| crystal | space group | system | functional | remark | result |
|---|---|---|---|---|---|
| SrS2 | #140 | Br_S, 1 in 16 | PBEsol | - | computed occupied-unoccupied gap 0.000 eV |
| Sb2SeTe2 | #1 | V_Se⁰ (site 2 of 3), 30-atom cell | PBE+D3 | - | computed occupied-unoccupied gap 0.167 eV |
| Al2NP | #156 | - | SCAN | - | computed occupied-unoccupied gap 0.000 eV |
| AgAuF4 | #140 | O_F, 6.25% O | LDA | - | computed occupied-unoccupied gap 0.162 eV |
| InBP2 | #115 | - | PBE | - | computed occupied-unoccupied gap 0.108 eV |
| CdGeNAs | #156 | V_Ge⁰, 36-atom cell | HSE06 | - | computed occupied-unoccupied gap 0.000 eV; net spin magnetisation per cell 2 μ_B; maximum spin magnetic moment on a single atom 0.698 μ_B |
| HfSn3S8 | P1 | neutral Sn vacancy (site 2 of 3), 24-atom cell | LDA | - | computed occupied-unoccupied gap 0.000 eV |
| InGaN2 | P3m1 | neutral In vacancy (site 1 of 2), 32-atom cell | PBEsol | doubtful: the moment doesn't fit the electron count, so bands are partly filled on this k-mesh | computed occupied-unoccupied gap 0.000 eV |
| wurtzite InN | P63mc | - | r2SCAN | - | computed occupied-unoccupied gap 0.065 eV |
| Ga4TeSe2S | #156 | P_S, 1 in 4 | PBE+D3(BJ) | - | computed occupied-unoccupied gap 0.000 eV |
| ZrSSe | #156 | - | PBE+D3(BJ) | - | computed occupied-unoccupied gap 0.071 eV |
| Hf3ZrS8 | #12 | V_Hf⁰ (site 2 of 2), 24-atom cell | r2SCAN | doubtful: the moment doesn't fit the electron count, so bands are partly filled on this k-mesh | computed occupied-unoccupied gap 0.000 eV |